We ran r2SCAN+D3(BJ) on Mg2GeO4 (P-3m1) (+1.6% uniaxial strain along [11-20]) and found that its electron effective mass m* is 0.39 m₀.
In the lab, CsSnI3 (Pm-3m) shows a = 6.219 Å (α, cubic perovskite, high-temperature phase, stable above 426 K). We ran r²SCAN on α-CsSnI3 (Pm-3m) and found that its theoretical density is 4.316 g cm⁻³, its nearest-neighbor distance averaged over all atoms is 3.380 Å, its cell parameter a is 6.243 Å and its average distance from the Sn site to its 6 nearest neighbors is 3.121 Å.
When Hf5N5O2 (C2/m) ((001) biaxial strain, ε = -1.6%) is calculated with PET-OMat-S (machine-learned potential), the mean atomic volume is 11.4 Å³/atom.
When ordered GaAl0.5In0.5Se3 (Cm) is calculated with r²SCAN, the formation energy per atom is -0.68 eV per atom.
When YIn2AlO6 (yttrium indium aluminum oxide) (R3) (-0.8% [0001] uniaxial strain) is calculated with SCAN, the mean atomic volume is 11.9 Å³/atom.
When InSbSeTe2 (Imm2) is calculated with LAK, the average DOS within approximately ±0.2 eV of the Fermi level is 0.360 states/eV per atom.
When InBAsSb (Pmm2) is calculated with GGA-PBEsol, the mean atomic volume is 22.6 Å³/atom.
When Fe7W (Im-3m) is calculated with MACE-MPA-0 (machine-learned potential), the longitudinal wave velocity of the polycrystalline aggregate is 5.724 km s⁻¹, the S-wave velocity of the polycrystalline material is 2.970 km s⁻¹ and the elastic-constant Debye temperature T_D is 430.8 K.
When the Ti-Mo compound TiMo (Cmmm) (strained +1.2% in shear between [100] and [010]) is calculated with PET-MAD-S 1.6 (machine-learned potential), the lowest optical-branch frequency at the BZ center (negative for an imaginary mode) is 171.1 cm-1.
When a 2D sheet of Bi5SbSeTe8 is calculated with GGA-PBE, the IP is 5.26 eV.
When Lu2IrCoC2 (lutetium iridium cobalt carbide) (Pmmm) is calculated with r²SCAN, the average DOS within approximately ±0.2 eV of the Fermi level is 0.468 states/eV per atom.
We ran PW91 on Sn3N4 (P31c) (remark: doubtful) and found that its reciprocal of the direction-averaged inverse hole effective mass is 1.474 m₀.
When ordered Ta0.25Nb0.75N (Pmm2) (+3% strain along [010], no Poisson relaxation) is calculated with CHGNet 0.3.0+D3(BJ) (machine-learned potential), the strain energy per atom is 15.02 meV per atom and the stress along the uniaxial loading direction (positive for tension) is 14.85 GPa.
We ran GGA-PBE on ordered Ba0.5Ca0.5Hf0.5Zr0.5O3 (Pmmm) (at p = 9 GPa) and found that its computed E_g (direct) is 3.653 eV.
We ran DFT-LDA on SnSi3C4 (Amm2) (+1.6% uniaxial strain along [100], other dimensions held) and found that its reciprocal of the direction-averaged inverse hole effective mass is 0.456 m₀.
We ran EAM (force field) on the Ni-Cu compound Ni3Cu4 (I4/mmm) (at p = 16 GPa) and found that its mean atomic volume is 10.6 Å³/atom.